low-density non-crystalline InGaZnO$_{4}$ (mass density 5.53 g/cm³), O atom (bonded to 1 In, 1 Ga and 1 Zn; 2.99 Å from the defect) at interstitial H (charge -1; as H on metal; nearest metals Zn at 1.7 Å, Zn at 1.7 Å, Ga at 3.3 Å, Zn at 3.5 Å and In at 3.7 Å) by HSE06 on r2SCAN geometries (remark: such values missed their lab check; a learned potential made the glass; usually not the lowest form at this charge) -> ¹⁷O quadrupole coupling constant (C_Q) 4.33 MHz
amorphous oxide with a metal composition of In:Ga:Zn = 5:1:6, O atom (bonded to 2 In and 2 Zn; 2.94 Å from the defect) at an O vacancy (charge +2; the missing O was bonded to 3 In; nearest metals In at 2.3 Å, In at 2.5 Å, In at 3.0 Å, In at 3.2 Å and In at 3.3 Å) by r²SCAN (remark: such values missed their lab check; a learned potential made the glass; includes a lasting rearrangement of the glass) -> ¹⁷O quadrupole coupling constant (C_Q) -1.90 MHz, quadrupolar asymmetry 0.62
amorphous oxide with a metal composition of In:Ga:Zn = 1:1:2, O atom (bonded to 1 In, 1 Ga and 1 Zn; 3.16 Å from the defect) at interstitial H (charge -1; as a hydroxyl; nearest metals In at 2.5 Å, In at 2.6 Å, In at 2.8 Å, Zn at 2.8 Å and Ga at 3.0 Å) by HSE06 on r2SCAN geometries (remark: such values missed their lab check; a learned potential made the glass; metals trap two of the electrons, and in HSE06 such forms are almost never as stable as charge +1; includes a lasting rearrangement of the glass) -> ¹⁷O quadrupole coupling constant (C_Q) 5.09 MHz
amorphous In-Ga-O with In:Ga = 3:1, O atom (bonded to 4 In at 2.18 to 2.32 Å), pristine, quenched model 2 by r²SCAN (remark: such values missed their lab check; a learned potential made the glass) -> ¹⁷O quadrupole coupling constant (C_Q) 3.41 MHz, quadrupolar asymmetry 0.00
amorphous oxide with a metal composition of In:Ga:Zn = 2:1:1, O atom (bonded to 3 In and 1 Zn; 2.79 Å from the defect) at interstitial H (charge -1; as H on metal; nearest metals In at 1.8 Å, Zn at 1.9 Å, Zn at 1.9 Å, Zn at 2.3 Å and Ga at 3.2 Å) by HSE06 on r2SCAN geometries (remark: such values missed their lab check; a learned potential made the glass; usually not the lowest form at this charge) -> ¹⁷O quadrupole coupling constant (C_Q) 4.05 MHz
amorphous oxide with a metal composition of In:Ga:Zn = 1:2:1, O atom (bonded to 2 In and 2 Ga; 3.45 Å from the defect) at an O vacancy holding one H (charge -1; as H on metal; the missing O was bonded to 1 In, 2 Ga and 1 Zn; nearest metals Ga at 1.8 Å, In at 2.0 Å, In at 2.2 Å, Zn at 2.5 Å and In at 3.2 Å) by r²SCAN (remark: such values missed their lab check; a learned potential made the glass; the structure isn't a minimum in HSE06; metals trap two of the electrons, and in HSE06 such forms are almost never as stable as charge +1) -> ¹⁷O quadrupole coupling constant (C_Q) 3.58 MHz, quadrupolar asymmetry 0.56
non-crystalline In$_{2}$O$_{3}$, O atom (bonded to 3 In at 2.05 to 2.15 Å), pristine, quenched model 1 by LAK on r2SCAN geometries (remark: such values missed their lab check; a learned potential made the glass) -> ¹⁷O quadrupole coupling constant (C_Q) 4.75 MHz
amorphous Ga2O3, O atom (bonded to 3 Ga; 2.40 Å from the defect) at an O vacancy (charge +2; the missing O was bonded to 3 Ga; nearest metals Ga at 1.9 Å, Ga at 2.0 Å, Ga at 2.1 Å, Ga at 2.7 Å and Ga at 2.9 Å) by LAK on r2SCAN geometries (remark: such values missed their lab check; a learned potential made the glass) -> ¹⁷O quadrupole coupling constant (C_Q) 6.62 MHz
amorphous oxide with a metal composition of In:Ga:Zn = 10:1:1, O atom (bonded to 3 In and 1 Zn; 3.14 Å from the defect) at interstitial H (charge -1; as a hydroxyl; nearest metals In at 2.5 Å, In at 2.6 Å, In at 2.8 Å, In at 2.8 Å and Zn at 3.4 Å) by HSE06 on r2SCAN geometries (remark: such values missed their lab check; a learned potential made the glass; it may ionize in a larger cell; metals trap two of the electrons, and in HSE06 such forms are almost never as stable as charge +1) -> ¹⁷O quadrupole coupling constant (C_Q) 2.34 MHz
amorphous Ga-Zn-O with Ga:Zn = 2:1, O atom (bonded to 3 Ga at 1.83 to 1.98 Å) (the lower in coupling of 2 such), pristine, quenched model 2 by HSE06 on r2SCAN geometries (remark: such values missed their lab check; a learned potential made the glass) -> ¹⁷O quadrupole coupling constant (C_Q) 4.65 MHz
amorphous In-Zn-O with In:Zn = 1:3, O atom (bonded to 1 In and 2 Zn; to 1 In and 3 Zn without the defect; 3.04 Å from the defect) at an O vacancy holding two H (charge 0; as two H on metals; the missing O was bonded to 3 In and 1 Zn; nearest metals In at 2.1 Å, Zn at 2.1 Å, In at 2.2 Å, In at 2.6 Å and Zn at 2.9 Å) by r²SCAN (remark: such values missed their lab check; a learned potential made the glass) -> ¹⁷O quadrupole coupling constant (C_Q) 4.89 MHz, quadrupolar asymmetry 0.49
amorphous oxide with a metal composition of In:Ga:Zn = 4:1:1, O atom (bonded to 2 In, 1 Ga and 1 Zn; 2.80 Å from the defect) at an O vacancy (charge +2; the missing O was bonded to 3 In and 1 Zn; nearest metals Zn at 2.1 Å, In at 2.4 Å, In at 2.7 Å, In at 2.8 Å and Ga at 3.2 Å) by HSE06 on r2SCAN geometries (remark: such values missed their lab check; a learned potential made the glass; includes a lasting rearrangement of the glass; the sign means little, as η is near 1) -> ¹⁷O quadrupole coupling constant (C_Q) 2.15 MHz
amorphous oxide with a metal composition of In:Ga:Zn = 3:1:1, O atom (bonded to 4 In; 3.17 Å from the defect) at an O vacancy (charge 0; the missing O was bonded to 2 In, 1 Ga and 1 Zn; nearest metals In at 1.4 Å, Ga at 1.7 Å, Zn at 2.5 Å, In at 2.5 Å and In at 3.7 Å) by r²SCAN (remark: such values missed their lab check; a learned potential made the glass) -> ¹⁷O quadrupole coupling constant (C_Q) 5.23 MHz, quadrupolar asymmetry 0.28
amorphous In-Ga-Zn oxide (In:Ga:Zn = 1:1:4), O atom (bonded to 3 In; to 3 In and 1 Zn without the defect; 3.19 Å from the defect) at interstitial H (charge -1; as H on metal; nearest metals In at 1.8 Å, Ga at 2.4 Å, Zn at 2.6 Å, Zn at 2.7 Å and Ga at 3.3 Å) by HSE06 on r2SCAN geometries (remark: such values missed their lab check; a learned potential made the glass; usually not the lowest form at this charge) -> ¹⁷O quadrupole coupling constant (C_Q) -2.36 MHz